CeIrSb (space group Pnma) by r²SCAN → mean atoms-in-molecules (AIM) basin volume for Ce 20.1 Å^3, mean atoms-in-molecules (AIM) basin volume for Ir 24.8 Å^3, mean atoms-in-molecules (AIM) basin volume for Sb 22.3 Å^3
Ga2 Nb1 V3 (space group C2/m, no. 12) by r²SCAN → mean atoms-in-molecules (AIM) basin volume for Nb 16.4 Å^3, mean atoms-in-molecules (AIM) basin volume for V 12.4 Å^3, mean atoms-in-molecules (AIM) basin volume for Ga 16.9 Å^3
Ba1 Ga2 Y1 (space group P4/mmm, no. 123) by r²SCAN → mean atoms-in-molecules (AIM) basin volume for Ba 29.2 Å^3, mean atoms-in-molecules (AIM) basin volume for Y 17.7 Å^3, mean atoms-in-molecules (AIM) basin volume for Ga 32.1 Å^3
Ag2 As2 Ba1 (space group I4/mmm, no. 139) by r²SCAN → mean atoms-in-molecules (AIM) basin volume for Ba 26.1 Å^3, mean atoms-in-molecules (AIM) basin volume for Ag 20.8 Å^3, mean atoms-in-molecules (AIM) basin volume for As 25.0 Å^3
Fe2 Ni15 Y2 (space group R-3m, no. 166) by r²SCAN → mean atoms-in-molecules (AIM) basin volume for Y 14.0 Å^3, mean atoms-in-molecules (AIM) basin volume for Fe 11.1 Å^3, mean atoms-in-molecules (AIM) basin volume for Ni 12.4 Å^3
Ag1 La1 Zn2 (space group Pnma, no. 62) by r²SCAN → mean atoms-in-molecules (AIM) basin volume for La 23.0 Å^3, mean atoms-in-molecules (AIM) basin volume for Ag 23.2 Å^3, mean atoms-in-molecules (AIM) basin volume for Zn 18.6 Å^3
Ni1 Se5 Y6 (space group C2/m, no. 12) by r²SCAN → mean atoms-in-molecules (AIM) basin volume for Y 16.2 Å^3, mean atoms-in-molecules (AIM) basin volume for Ni 31.1 Å^3, mean atoms-in-molecules (AIM) basin volume for Se 32.2 Å^3
Ga1 La2 Pt1 (space group P2_1/m, no. 11) by r²SCAN → mean atoms-in-molecules (AIM) basin volume for La 24.3 Å^3, mean atoms-in-molecules (AIM) basin volume for Pt 31.1 Å^3, mean atoms-in-molecules (AIM) basin volume for Ga 27.6 Å^3
C2 Ga2 Nb3 V1 (space group P3m1, no. 156) by r²SCAN → mean atoms-in-molecules (AIM) basin volume for Nb 13.6 Å^3, mean atoms-in-molecules (AIM) basin volume for V 9.8 Å^3, mean atoms-in-molecules (AIM) basin volume for Ga 19.0 Å^3, mean atoms-in-molecules (AIM) basin volume for C 11.0 Å^3
La2ScMg5 (space group I4/mmm) by r²SCAN → mean atoms-in-molecules (AIM) basin volume for La 31.9 Å^3, mean atoms-in-molecules (AIM) basin volume for Sc 21.3 Å^3, mean atoms-in-molecules (AIM) basin volume for Mg 25.9 Å^3
La6RuAu2 (space group P21/c) by r²SCAN → mean atoms-in-molecules (AIM) basin volume for La 30.7 Å^3, mean atoms-in-molecules (AIM) basin volume for Ru 29.2 Å^3, mean atoms-in-molecules (AIM) basin volume for Au 38.6 Å^3
NaAg3Cl4 (space group I-42m) by r²SCAN+rVV10 → mean atoms-in-molecules (AIM) basin volume for Na 9.7 Å^3, mean atoms-in-molecules (AIM) basin volume for Ag 20.8 Å^3, mean atoms-in-molecules (AIM) basin volume for Cl 26.8 Å^3
F5 Rb1 Te1 (space group Pnma, no. 62) by r²SCAN → mean atoms-in-molecules (AIM) basin volume for Rb 25.5 Å^3, mean atoms-in-molecules (AIM) basin volume for Te 16.1 Å^3, mean atoms-in-molecules (AIM) basin volume for F 16.0 Å^3
BiMnSe2I (space group C2/m) by r²SCAN+rVV10 → mean atoms-in-molecules (AIM) basin volume for Bi 25.0 Å^3, mean atoms-in-molecules (AIM) basin volume for Mn 12.9 Å^3, mean atoms-in-molecules (AIM) basin volume for Se 29.7 Å^3, mean atoms-in-molecules (AIM) basin volume for I 39.5 Å^3
Ca1 Cr1 N4 Nb2 (space group Cmcm, no. 63) by r²SCAN → mean atoms-in-molecules (AIM) basin volume for Ca 11.2 Å^3, mean atoms-in-molecules (AIM) basin volume for Cr 8.3 Å^3, mean atoms-in-molecules (AIM) basin volume for Nb 11.2 Å^3, mean atoms-in-molecules (AIM) basin volume for N 12.4 Å^3
rutile palladium(IV) oxide by r²SCAN → mean atoms-in-molecules (AIM) basin volume for Pd 10.9 Å^3, mean atoms-in-molecules (AIM) basin volume for O 10.6 Å^3
Al6 Ir5 Pd1 (space group Cmmm, no. 65) by r²SCAN → mean atoms-in-molecules (AIM) basin volume for Ir 23.5 Å^3, mean atoms-in-molecules (AIM) basin volume for Pd 18.9 Å^3, mean atoms-in-molecules (AIM) basin volume for Al 4.4 Å^3
Ga3 Pt2 Ti3 (space group P-62m, no. 189) by r²SCAN → mean atoms-in-molecules (AIM) basin volume for Ti 10.2 Å^3, mean atoms-in-molecules (AIM) basin volume for Pt 21.9 Å^3, mean atoms-in-molecules (AIM) basin volume for Ga 17.9 Å^3
Al3 La1 Zn2 (space group P6/mmm, no. 191) by r²SCAN → mean atoms-in-molecules (AIM) basin volume for La 23.4 Å^3, mean atoms-in-molecules (AIM) basin volume for Zn 20.6 Å^3, mean atoms-in-molecules (AIM) basin volume for Al 16.5 Å^3
CuNi2AsO6 (space group P1) by r²SCAN+U → mean atoms-in-molecules (AIM) basin volume for Cu 9.0 Å^3, mean atoms-in-molecules (AIM) basin volume for Ni 8.1 Å^3, mean atoms-in-molecules (AIM) basin volume for As 6.0 Å^3, mean atoms-in-molecules (AIM) basin volume for O 10.8 Å^3
Fe1 Mn2 (space group Cm, no. 8) by r²SCAN → mean atoms-in-molecules (AIM) basin volume for Mn 12.8 Å^3, mean atoms-in-molecules (AIM) basin volume for Fe 13.3 Å^3
Mg1 Rh2 Zn2 (space group P4/mbm, no. 127) by r²SCAN → mean atoms-in-molecules (AIM) basin volume for Mg 5.9 Å^3, mean atoms-in-molecules (AIM) basin volume for Rh 20.8 Å^3, mean atoms-in-molecules (AIM) basin volume for Zn 12.6 Å^3
orthorhombic thallous nitrate by r²SCAN → mean atoms-in-molecules (AIM) basin volume for Tl 28.1 Å^3, mean atoms-in-molecules (AIM) basin volume for N 5.2 Å^3, mean atoms-in-molecules (AIM) basin volume for O 14.0 Å^3
HfTi5C3 (space group C2/m) by r²SCAN → mean atoms-in-molecules (AIM) basin volume for Hf 17.1 Å^3, mean atoms-in-molecules (AIM) basin volume for Ti 12.1 Å^3, mean atoms-in-molecules (AIM) basin volume for C 15.3 Å^3